Calculated properties

1. gaseous Si(OMe)3(OiPr), name: isopropoxytrimethoxysilane: binary-encounter-Bethe (BEB) theory on G0W0 levels//ωB97X-D3(BJ) (remark: not checked against measurements) Maxwellian EII rate coefficient at kT_e = 2 eV 3.7e-16 m³/s, Maxwellian EII rate coefficient at kT_e = 3 eV 3.7e-15 m³/s, Maxwellian EII rate coefficient at kT_e = 5 eV 2.8e-14 m³/s, Maxwellian EII rate coefficient at kT_e = 10 eV 1.7e-13 m³/s
2. polar orthorhombic Hf0.5Zr0.5O2 (space group Pca2_1) with 6.25% of the cations replaced by Sr and 12.5% by Nb, no applied stress, one quasirandom Hf13Zr13Nb4Sr2O64 supercell, lowest-energy route found for polarity inversion of 32 f.u., path unconstrained: r2SCAN meta-GGA (remark: not checked against measurements; its saddle is one of uniform reversal) barrier height for polarization switching 24.7 meV per formula unit
3. amorphous Ga-Zn-O with Ga:Zn = 1:1, Ga atom (bonded to 4 O; 3.27 Å from the defect) at interstitial H (charge -1; as a hydroxyl; nearest metals Zn at 2.5 Å, Zn at 2.6 Å, Zn at 3.0 Å, Ga at 3.0 Å and Zn at 3.2 Å): r2SCAN meta-GGA (remark: not checked against measurements; a learned potential made the glass; metals trap two of the electrons; without the cell's charged background, about 0.2 eV higher per unit of positive charge; with the core hole its sign may differ) Ga 1s XPS binding energy shift (initial-state approximation) referenced to the mean of all Ga sites in the defect-free film 0.46 eV, defect-induced initial-state shift in the Ga 1s binding energy of the same atom -0.06 eV
4. isolated Bi adatom at the B-type step (triangular microfacet) on Ti(0001): transition-state theory on r2SCAN+rVV10 with PBEsol's prefactor (remark: this method missed its lab check on barriers) downhill hop rate across the step edge, per path, 25 °C 0.00025 s⁻¹, downhill hop rate across the step edge, per path, 100 °C 0.33 s⁻¹, downhill hop rate across the step edge, per path, 250 °C 1200 s⁻¹, downhill hop rate across the step edge, per path, 400 °C 110000 s⁻¹
5. amorphous In-Ga-O with In:Ga = 2:1, O atom (bonded to 4 In; 4.00 Å from the defect) at interstitial H (charge +1; as a hydroxyl; nearest metals In at 2.4 Å, In at 2.4 Å, In at 3.0 Å, Ga at 3.1 Å and Ga at 3.1 Å): LAK on r2SCAN geometries (remark: such values missed their lab check; a learned potential made the glass) NQCC C_Q for ¹⁷O 3.23 MHz
6. near-interface V_Si in a SiO2/Si0.5Ge0.5(001) stack (Si0.5Ge0.5 strained to Si), 7.9 Å into Si0.5Ge0.5 from interface no. 1, site having 2 Ge and 2 Si atoms as bonding partners: HISS (remark: one site in one model; the same calculation in HSE06 missed its lab check) defect transition level (0/-1) above E_V of Si0.5Ge0.5 0.47 eV, defect transition level (-1/-2) above E_V of Si0.5Ge0.5 0.78 eV
7. SiC (F-43m, cubic), Ni_Si at the Si core of the Lomer edge dislocation, Burgers vector 1/2⟨110⟩, line along ⟨110⟩, glide plane (001), core structure: 5/7 ring, one defect per 12.3 Å of line: r2SCAN meta-GGA (remark: the crystal between the cell's cores is strongly sheared) distance between Ni and its closest neighboring atom at the core, charge 0 1.86 Å, Löwdin charge on Ni at the dislocation core in charge state 0 0.92 e, Hirshfeld-projected atomic moment of nickel at the dislocation core for defect charge 0 0.97 Bohr magnetons, separation between the most favourable binding site and the centre of the dislocation core in charge state 0 2.5 Å, excess Voronoi volume, in the undecorated dislocation core, of the lowest-energy site for defect charge 0 13.5 %
8. β-Si3N4(0001) with 6.0 NH2 and 6.0 NH per nm², band of the antisymmetric Si-N stretch of NH bonded to two Si (one mode per cell) at the reacting site after the step N-H* + HfBr4 → N-HfBr3* + HBr, 1.5 nm² cell: DFT (PBEsol) (remark: the product may have lower forms) average length of the stretching bonds 1.713 Å
9. CH3CH2CH* → CH3CH2C* + H* on Rh(100): optB88-vdW//rev-vdW-DF2 (remark: the same calculation in rev-vdW-DF2 missed its lab check) E_a from the adsorbed reactant 0.10 eV
10. the gas-phase protolysis RuF5 + HI → RuF4I + HF: transition-state theory with Eckart tunneling on ωB97M-V//ωB97X-D3(BJ) (remark: this method missed its lab check on rates; in ωB97M-V at 300 °C it's limited by collisions, so only an upper bound; overstated, as the saddle lies below the reactants) log10 k at 100 °C (high-pressure limit, k in cm³ molecule⁻¹ s⁻¹) -9.6, log10 k at 200 °C (high-pressure limit, k in cm³ molecule⁻¹ s⁻¹) -9.6, log10 k at 300 °C (high-pressure limit, k in cm³ molecule⁻¹ s⁻¹) -9.6, log10 k at 400 °C (high-pressure limit, k in cm³ molecule⁻¹ s⁻¹) -9.8
11. a single Sb adatom on monolayer WS2: r2SCAN+rVV10 d(ad–S), shortest, most stable site 3.60 Å, adsorption height at the most stable site, measured from the clean surface's topmost atom 3.13 Å, Bader charge at the preferred adsorption site 0.07 e, abs(μ_spin) on the adatom (Hirshfeld, lowest site) 2.72 Bohr magnetons
12. Al (Fm-3m, cubic), random substitution of aluminum by germanium, 25.0 defects per 100 lattice sites: DFT (PBEsol) g(E_F), electronic density of states per atom at the Fermi level 0.41 states/(eV atom)
13. amorphous In-Zn oxide (In:Zn = 2:1), O atom (neighbours Zn at 2.01 Å (which has 4 O), In at 2.03 Å (4 O), In at 2.17 Å (6 O), In at 2.23 Å (6 O); 3.92 Å from the defect) at an O vacancy (charge +2; the missing O was bonded to 3 In and 1 Zn; nearest metals In at 2.3 Å, Zn at 2.4 Å, In at 2.7 Å, In at 2.8 Å and In at 3.0 Å): r2SCAN meta-GGA (remark: not checked against measurements; a learned potential made the glass; includes a lasting rearrangement of the glass; without the cell's charged background, about 0.2 eV higher per unit of positive charge; with the core hole its sign may differ) O 1s XPS binding energy shift (initial-state approximation) referenced to the mean of all O sites in the defect-free film 0.63 eV, defect-induced initial-state shift in the O 1s binding energy of the same atom 1.15 eV
14. Sr+W co-substituted Hf0.5Zr0.5O2 with the tetragonal P42/nmc structure (cation-site fractions: 6.25% Sr, 6.25% W), σ = 0, single SQS configuration, Hf14Zr14Sr2W2O64: r2SCAN+rVV10 (remark: not checked against measurements; the tetragonal cell is distorted, and is tetragonal only on average) B_H 170 GPa, Hill-averaged shear modulus 51 GPa
15. B at a Si site of the coincidence interface joining the (110) face of tetragonal MoSi2 to the (110) face of bcc Ta, on the most compressed Si site, 1 solute/1.06 nm², 3:7 surface cells, twisted by 24.7°, Ta strained by 1.4% and -3.1% in plane: r2SCAN meta-GGA (remark: not checked against measurements; an idealized interface, with no sites tried inside the Ta) segregation energy relative to a substitutional site in bulk MoSi2 (negative = favorable segregation) 0.09 eV
16. diamond cubic Si, Se–Zn complex (Se_Si–Zn_Si), charge +1, spin 1/2, about Cs symmetry, nucleus: Si with 1 Zn at 2.33 Å and 3 Si at 2.33 to 2.34 Å, 4.0 Å from the atom with the most spin: r2SCAN on HSE06 geometries (remark: probably depends on the cell's size) spin-up minus spin-down electron count in the atom's Voronoi cell 0.006 electrons